Simulation summary

Formula  Space group  System  Method  Result
(100) GaInAlN3 surface  C2/m  22.5 Å thick film  DFT-PBEsol  average nearest-neighbor distance 2.059 angstrom; vertical distance between the film's topmost and bottommost nuclei 22.00 angstrom; minimum atomic pair distance r_min 1.911 angstrom
MgCdZn2Si2O8  C2/m  -  MACE-MPA-0 (machine-learned potential)  volume per atom 11 Å³ per atom